DFT-PBEsol gives an individual Cu adatom at the Ti(0001) B-step with triangular microfacets (remark: the same calculation in r2SCAN+rVV10 missed its lab check on metal adatoms) an E_ads at the step foot (vs. free atom, negative = bound) of -4.225 eV.
RPBE predicts that an isolated In adatom at the A step of stepped Ru(0001) (square microfacet) (remark: the same calculation in r2SCAN+rVV10 missed its lab check on metal adatoms) has an E_ads at the step foot (vs. free atom, negative = bound) of -3.437 eV.
RPBE predicts that an individual Sn adatom at the Hf(0001) B-step with triangular microfacets (remark: the same calculation in r2SCAN+rVV10 missed its lab check on metal adatoms; the program warned about an electronic state) has an E_ads at the step foot (vs. free atom, negative = bound) of -4.252 eV.
RPBE gives a single Ir adatom at a B step (with a triangular microfacet) of Mg(0001) (remark: the same calculation in r2SCAN+rVV10 missed its lab check on metal adatoms; the adatom is metastable, as it's lower once it enters or rearranges the surface) an E_ads at the step foot (vs. free atom, negative = bound) of -6.031 eV.